Simulation summary

CdPb3S3Se (#160) by PET-MAD-S 1.6 (machine-learned potential) => min. optical phonon freq. at Γ (imag. as negative) 36.53 cm^-1
Ca4PtPd (#12) by r2SCAN => bulk modulus B 23 GPa
Li2MgGeSeS3 (#1) by r2SCAN => formation energy per atom -1.2 eV atom⁻¹
LuNbO4 (lutetium orthoniobate) (#14) by PBEsol => formation energy per atom -3.1 eV atom⁻¹
VCo3Al2 (P4/mmm), on the lattice of VCo3Ga2 by MS2 => density of electronic states g(E) within roughly 0.2 eV on either side of the Fermi level 0.577 states/eV per atom
RbInF2Cl2 (#123) by PBEsol+D3(BJ) => formation energy per atom -2.1 eV atom⁻¹
NaRhSe2 (#166) by TM => average volume per atom 20 A^3/atom
CdPbAs2 (#122) by SCAN+rVV10 => formation energy per atom 0.0 eV atom⁻¹
Cs3RbLi2P2 (#6), -1.5% strain applied along the [100] axis by PET-OMAD-S (machine-learned potential) => average volume per atom 33 A^3/atom
Li6YLuAs4 (C2/m) by rSCAN (remark: doubtful: it includes the strain energy of another functional's geometry) => mixing energy relative to Li3YAs2 and Li3LuAs2 in the P-3m1 structure 0.990 meV per atom
Cd3ZnS4 (#215), P = 3 GPa by SG4 => average volume per atom 22 A^3/atom
Ta2MoPd (Fm-3m) by r2SCAN => formation energy per atom -0.1 eV atom⁻¹